DFT results

LDA gives a Zr8NO2(10-10) slab in P-3m1 (17.5 Å slab) a density of states within about 0.2 eV of the Fermi energy of 0.846 states/eV per atom. r2SCAN+SOC predicts that the (001) face of Ti2Se (titanium selenide) in C2/m (9.1 Å slab) has a density of states within about 0.2 eV of the Fermi energy of 0.830 states/eV per atom. r2SCAN predicts that an intermetallic FePt4Pd(110) slab in P4/mmm (5.8 Å slab) has a density of states within about 0.2 eV of the Fermi energy of 1.086 states/eV per atom, a spin polarization near EF of -18.02 % and a largest on-site spin moment of 3.548 μB. HSE06 gives an intermetallic Co3Cu(110) slab in P4/mmm (5.2 Å slab) (remark: doubtful: the cells may be in different spin or electronic states, so their differences needn't come from the stated change) a density of states within about 0.2 eV of the Fermi energy of 0.274 states/eV per atom, a spin polarization near EF of -4.88 % and a largest on-site spin moment of 2.107 μB.